Li2CrN2 in P21/c was studied in r2SCAN, where its formation energy from the elements equals -0.70 eV atom⁻¹.